Computed values

With MACE-MPA-0 (machine-learned potential), we obtain for K2CdGeTe4 in I-42m, tetragonal a bulk modulus of 15 GPa. Calculations on Mg4RuAg3 intermetallic in P4/mmm, tetragonal with DFT (PBEsol) yield a bulk modulus of 83 GPa. Calculations on MgBePbSiAs4 in C2, monoclinic with PET-MAD-S 1.6+D3(BJ) (machine-learned potential) yield a bulk modulus of 61 GPa. Calculations on lithium hexachloroniobate (LiNbCl6) in R-3, rhombohedral with vdW-DF-cx yield a bulk modulus of 21 GPa. With DFT (PBEsol), we obtain for CsBH2F2 in P-4m2, tetragonal (Pmm2 order with 67% unlike pairs) a bulk modulus of 13 GPa. With DFT (PBEsol), we obtain for MgAlB4 (magnesium aluminum boride) in P6/mmm, hexagonal a bulk modulus of 177 GPa. With PET-OMat-S (machine-learned potential), we obtain for Mg4Pt3Cd intermetallic in P4/mmm, tetragonal a bulk modulus of 96 GPa. Calculations on PtAgF6 (platinum silver fluoride) in P-31c, trigonal with SevenNet-l3i5 (machine-learned potential) yield a bulk modulus of 22 GPa. With DFT (PBEsol), we obtain for AlO in Imm2 (on the lattice of GaO) a bulk modulus of 89 GPa. With r²SCAN+rVV10, we obtain for Sn2CdO2I2 in C2/m (on the lattice of Pb2CdO2I2) a bulk modulus of 23 GPa. With DFT (PBEsol), we obtain for MoNi3 intermetallic in Pmmm, orthorhombic a bulk modulus of 249 GPa. Calculations on Sc4PtNi2Ga intermetallic in R-3m, rhombohedral with MACE-MPA-0 (machine-learned potential) yield a bulk modulus of 102 GPa.